Crystal	Space group	Case	Method	Remark	Result
Co$_{3}$NiCu$_{2}$	No. 8	-	PBEsol	doubtful: it includes the strain energy of another functional's geometry	energy of formation 0.08 eV/atom
Ti3V3Al2C4	P3m1	on the lattice of Ti3Nb3Al2C4	r2SCAN	-	mean distance to the nearest neighbour 2.235 Å; mean distance from the V site to its first shell of neighbours 2.113 Å